DFT-r2SCAN predicts that cubic ZrRu2Sn (Fm-3m) (biaxially strained by -1% in the (001) plane) has a DOS within ~0.2 eV of EF of 0.084 states/eV per atom, a strain energy of 4.176 meV/atom and an average in-plane stress (tensile positive) of -4.077 GPa.
SCAN+rVV10 predicts that tetragonal La2InAl (P4/mmm) has a DOS within ~0.2 eV of EF of 0.441 states/eV per atom and an average vF of 3.959 10⁵ m/s.
DFT-HSE06 gives orthorhombic scandium disilicide (ScSi2) (Cmcm) a DOS within ~0.2 eV of EF of 0.301 states/eV per atom.
DFT (LDA) predicts that tetragonal TiHfZr2 (P4/mmm) has a DOS within ~0.2 eV of EF of 1.586 states/eV per atom and an average vF of 3.793 10⁵ m/s.
DFT-r2SCAN predicts that LaAgSi (I41md) (on the lattice of LaZnSi) has a DOS within ~0.2 eV of EF of 0.654 states/eV per atom.
optB86b-vdW gives YIr2Zn (R3m) (on the lattice of YCo2Zn) a DOS within ~0.2 eV of EF of 0.919 states/eV per atom and an average vF of 2.637 10⁵ m/s.
rMS-RPBEl gives Mg2AuGa3 (Pmm2) (remark: doubtful) a DOS within ~0.2 eV of EF of 0.310 states/eV per atom.
DFT-PBEsol predicts that tetragonal Si5CGe4 (I-4m2) (+3.6% shear, axes [110] and [001]) has a DOS within ~0.2 eV of EF of 0.091 states/eV per atom, a strain energy of 5.562 meV/atom and a τ of 2.653 GPa.